| Compound | Symmetry | System | Theory | Remark | Result |
|---|---|---|---|---|---|
| P substituting for Co at the Σ3 (112)[1-10] symmetric tilt grain boundary in fluorite CoSi2 | - | 2.89 solute atoms per nm² | r²SCAN | the solute changed the boundary's structure | minimum P-Co internuclear distance 2.23 Å; minimum P-Si internuclear distance 2.36 Å; Bader charge on the phosphorus solute -1.40 e; dilation normal to the GB plane relative to the clean GB 0.11 Å |
| cobalt monosilicide | P213 | P at a vacancy trap on the Si sublattice, P coordination: 7 Co + 6 Si | r²SCAN | - | shortest phosphorus-cobalt distance 2.25 Å; shortest phosphorus-silicon distance 2.75 Å; off-center displacement of P from the vacancy at the nearest ideal Si site 0.02 Å |